* 2H-phase WS<sub>2</sub> (P63/mmc) with 1% Cl-for-S substitution (dopant concentration 3.7×10²⁰ cm⁻³), bulk, supercell with neutral dopants, fixed undoped r2SCAN+rVV10 lattice, Wyckoff site symmetry m, spin-orbit coupling omitted: r2SCAN on r2SCAN+rVV10 geometries (remark: not checked against measurements; another form is close in energy, and other methods may prefer it; one dopant per cell can't show mixed charge states) no. of free carriers per dopant (host conduction or valence band) 0.00
* GaN(0001) with H background coverage around the reaction site, reaction SiH3* + H* → SiH4(g) (recombinative desorption) at two neighbouring top atoms (Ga-SiH3 and Ga-H), θ(H) = 3/4, in-plane cell area 1.05 nm²: HSE06-D3(BJ)//r2SCAN+rVV10 (remark: r2SCAN+rVV10 missed its lab check on barriers; a higher saddle may lie on the way; the saddle covers only a later part of the step; the surface rearranged as it relaxed) barrier height 2.51 eV, energetic span δE, max(E<sub>j</sub> − E<sub>i</sub>) with state j after state i, desorption included 2.85 eV
* α-quartz SiO2(0001) with 9.7 geminal silanols per nm², after adding 2.8 HCl per nm², one impact of a neutral 25 eV Ar atom, incident along the normal, aimed at a point 0.1 Å from the highest Si atom, on a line that passes 1.83 Å from H 1.2 Å above the top and 1.46 Å from H 0.7 Å above the top, slab at 0 K: r2SCAN molecular dynamics (remark: not checked against measurements; a longer run might end differently; one trajectory, not a mean) post-relaxation number of broken bonds between the remaining slab atoms 3, count of newly formed bonds among the remaining slab atoms after relaxation 4
* Al(CH<sub>3</sub>)<sub>2</sub>Cl on Al<sub>3</sub>Ta(110) with Al termination and an Ta precoverage of 17.9 per nm², lateral cell area: 1.4 nm²: rev-vdW-DF2 (remark: this method missed its lab check on clean surfaces; a bond is so stretched that an adsorbate may be little more than its pieces; an adsorbed state may be short-lived; it may split as it lands) adsorption energy E<sub>ads</sub> (negative = bound) -3.53 eV, ΔE<sub>ads</sub> relative to the clean surface (positive = weaker adsorption) -2.02 eV
* isolated slab with 8 metal-atom layers built from bulk P42/nmc Hf<sub>0.5</sub>Zr<sub>0.5</sub>O<sub>2</sub> in the (112) orientation, indexed with a = 3.6 Å, b = 3.6 Å, c = 5.2 Å, alternating Hf/Zr layers, coverage of 1 HCl per 37 Å² surface cell on each side: LDA on r2SCAN+rVV10 geometries (remark: not checked against measurements) parent-crystal ΔE vs. bulk monoclinic (P21/c) 84.7 meV per cation
* formation of In(SiHClCH<sub>3</sub>)(CH<sub>3</sub>)<sub>2</sub> from In(CH<sub>3</sub>)<sub>3</sub> and SiHCl via gas-phase insertion: ωB97X-D3(BJ) distance in the product between the formerly bonded In and C atoms 3.78 angstrom, residual In···C Mayer bond order in the product after cleavage of that bond 0.00, r_In–Si (new bond, product geometry) 2.55 angstrom, BO_Mayer(In–Si) of the new bond in the product 0.86, r_Si–C (new bond, product geometry) 1.87 angstrom, BO_Mayer(Si–C) of the new bond in the product 1.13
* reaction Al(acac)Cl2* → Al(acac)Cl* + Cl* on Al-terminated Ni2Al3(10-11), acac: acetylacetonate: RPBE//rev-vdW-DF2 (remark: this method puts whole depositions too far uphill) reaction energy for separately adsorbed reactants and products -0.45 eV
* orthorhombic LiIr<sub>3</sub> (Imm2), (101)-oriented single crystal, current in the (101) plane at 90° to [11-1], completely diffuse boundary scattering at the surfaces: r2SCAN + a Boltzmann size-effect model (remark: not checked against measurements; its bulk resistivity comes from a calculation that missed its lab check) resistivity of a 5 nm wide square wire at 295 K 35.7 uOhm cm, resistivity of a 10 nm wide square wire at 295 K 26.3 uOhm cm, resistivity of a 20 nm wide square wire at 295 K 21.6 uOhm cm
* Cl-covered Ta(110) at a coverage of 13.0 Cl atoms/nm², starting from the clean surface, removal of one surface atom as TaCl3(g), A = 0.92 nm² per surface cell: rev-vdW-DF2//r2SCAN+rVV10 (remark: not checked against measurements; an upper bound) ΔE<sub>removal</sub> at the most favorable site found, with any ligands drawn from the surface 2.38 eV
* cubic MgO (Fm-3m), antimony substituting for magnesium (Sb<sub>Mg</sub>), net charge -1 e: hybrid DFT (HSE06) d_Sb–O (3 nearest O) 2.17 angstrom, radial force constant k<sub>r</sub> between Sb and each of its 3 nearest O neighbours 6.5 eV/Å², distance from Sb to each of its 4th through 6th closest O neighbors 2.57 angstrom, k<sub>stretch</sub>(Sb–O) for the 4th–6th nearest O 1.9 eV/Å²
* atomic Br on Si-terminated Mo<sub>3</sub>Si(110) with 14.8 Si per nm² preadsorbed, lateral cell area: 1.35 nm²: rev-vdW-DF2 (remark: this method missed its lab check on clean surfaces; the surface itself rearranges; the layer has a lower arrangement that the search missed) adsorption energy E<sub>ads</sub> (negative = bound) -2.83 eV, ΔE<sub>ads</sub> relative to the clean surface (positive = weaker adsorption) 0.11 eV
* cubic TiC (Fm-3m), vacancy-mediated cadmium diffusion, Ti-site substitutional–vacancy pair, vacancy also on the Ti site: PBEsol on r2SCAN geometries (remark: not checked against measurements; a lower path may be missing; activation energies built on it missed their lab check) migration energy for three-dimensional diffusion 4.96 eV, highest saddle-point energy for solute jumps, relative to the most stable solute–vacancy pair 4.96 eV
* substrate-free 1L h-BN with one adsorbed Cs atom: dielectric-dependent range-separated hybrid r2SCAN (remark: the electrons may not be bound; the conduction band edge is a weakly bound state; such values missed their lab check) (1+/0) donor level below the conduction band 2.89 eV
* amorphous Si<sub>2</sub>N<sub>2</sub>O terminated by 1.7 NH<sub>2</sub>, 3.4 OH and 3.4 NH per nm², recoil ejection of H from the surface, PKA: outermost H with 1 H–N bond to the surface, direction: outward normal, cell: 1.18 nm², temperature: 0 K: r2SCAN molecular dynamics (remark: not checked against measurements; a learned potential made the glass) outward E<sub>kin</sub> of H after escape (estimate for 5.65 eV recoil) 0.21 eV, outward E<sub>kin</sub> of H after escape (estimate for 7.37 eV recoil) 2.04 eV
* isolated slab with 6 metal-atom layers built from bulk P42/nmc HfO<sub>2</sub> in the (101) orientation, indexed on a 3.6 × 3.6 × 5.2 Å cell, with 2 H2O taken up on each face, doped with 1 La for Hf and 1 interstitial H per 45 Å² cell, dopants in the middle layers: PBEsol on r2SCAN+rVV10 geometries (remark: not checked against measurements; sensitive to the arrangement of H; its sign can depend on which middle layer the dopants took) change in vacuum level difference upon doping (initially higher-E<sub>vac</sub> face minus initially lower-E<sub>vac</sub> face) 0.71 eV
* beta-Ga<sub>2</sub>O<sub>3</sub>, pair made of magnesium substituting for gallium and a vacancy on the gallium sublattice (Mg<sub>Ga</sub>–V<sub>Ga</sub>), 4-fold O-coordinated Ga site (mean distance 1.84 Å) and 6-fold O-coordinated Ga site (mean distance 2.00 Å), total magnetic moment 2 μB for q = -2 and 1 μB for q = -3, metastable configuration for q = -2: DD-r2SCAN (remark: the pair isn't bound at some charges; an unsure charge correction; the host also self-traps holes; its two charges lie on unlike sites; from an extrapolated curve; such barriers missed their lab check, and real ones can be far lower) classical barrier to hole trapping by the defect in charge state -3, from configuration-coordinate curves 0.42 eV
* CO<sub>2</sub>* on CO-precovered Si-terminated t-WSi<sub>2</sub>(112) (9.6 CO per nm²), lateral cell area: 1.24 nm²: rev-vdW-DF2 (remark: the surface itself rearranges; the layer rearranges into a lower form than its reference; an adsorbed state may be short-lived; the layer has a lower arrangement that the search missed; the search may have missed a lower arrangement of the layer; may include a further rebuilding of the surface; the layer is metastable) Bader charge on the adsorbate (net) -0.01 e, work function change upon adsorption, ΔΦ -0.29 eV, wavenumber of the stiffest harmonic adsorbate mode 2349 cm⁻¹
* unfunctionalized AlN(10-10), ordered monolayer of the thiol C6HF5S (R-SH → RS* + H*, R = pentafluorophenyl, H* on a surface anion): rev-vdW-DF2 (remark: this kind of calculation missed its lab check) grafting density σ with minimum energy per molecule (σ = 2.59, 3.24 or 4.32) 2.59 molecules/nm²
* bare CoSi2(111), ending in a Si-Co-Si trilayer, I atom (in HfI3; bonded to Hf) of reacted HfI4 (split into HfI3 (on Co and Si) and I (on Co and Si)), coverage 0.91 per nm²: RPBE ΔSCF on r2SCAN+rVV10 geometries (remark: its lab check passed, but had no case like this; other products may be lower) I 3d5/2 core-level binding energy relative to E<sub>F</sub> (calibrated against one experimental peak) 619.00 eV
* O transfer from adsorbed HCOOH to the surface, leaving adsorbed CHOH, on Rh(211) already bearing 1.7 MeCp ligands per square nanometer, lateral cell area: 1.78 nm²: RPBE//rev-vdW-DF2 (remark: not checked against measurements; the layer has a lower arrangement that the search missed) reaction energy for separately adsorbed reactants and products -0.10 eV
* hexagonal TaN (P-6m2), cleavage along a (10-10) plane decorated with C interstitials, WC structure type, 2.95 C/nm² = 1 per 4 primitive 2D cells, no net cell charge, interplanar spacing at the cut 1.70 Å, terminations N and Ta on the two faces: PBEsol on rescaled r2SCAN geometries (remark: not checked against measurements; may be of another magnetic state) W<sub>sep</sub>(with C) − W<sub>sep</sub>(pure) per C atom for rigid cleavage -2.67 eV, maximum traction under rigid separation (estimated at the r2SCAN peak-traction opening) 59.9 GPa, relative change in maximum cleavage stress with respect to the pristine crystal, estimated at the separation where the r²SCAN traction peaks -4.9 %
* O vacancy plus N close to the interface between amorphous SiO<sub>2</sub> and a MoS<sub>2</sub> monolayer, 1.8 Å deep in a-SiO<sub>2</sub>, measured from interface 1: r2SCAN+rVV10 (remark: one site in one model; the same calculation in HSE06 missed its lab check) E(0/-1) − E<sub>v</sub>, 1L-MoS<sub>2</sub> 0.77 eV
* intragranular diffusion of O in bulk Al: DFT (PBEsol) (remark: the same calculation in r2SCAN missed its lab check) ΔE<sub>m</sub>, O interstitial 1.04 eV
* reaction Ni(iPr-dad)2* → Ni(iPr-dad)* + iPr-dad* on Ni/Si-terminated NiSi(111) precovered with 0.6 iPr-dad per nm², 1.54 nm² cell, iPr-dad: 1,4-diisopropyl-1,4-diazabutadiene: r2SCAN+rVV10//rev-vdW-DF2 (remark: the same calculation in rev-vdW-DF2 missed its lab check on clean surfaces' barriers; the layer rearranges into a higher form than its reference, and a lower one may exist; any barrier to entering the layer is left out; DFT didn't follow the whole path) E<sub>a</sub>,app (from the gas-phase reactant) -0.82 eV